Calculated properties

CoNiSi4 [P4/mmm], neutral Co vacancy, 24-atom cell / r2SCAN meta-GGA / density of states within about 0.4 eV of the Fermi energy 0.202 states/eV per atom
Si5CGe4 [I-4m2], Ga substituting for Si (site 3 of 3), 20% Ga / r2SCAN meta-GGA (remark: doubtful) / density of states within about 0.4 eV of the Fermi energy 0.139 states/eV per atom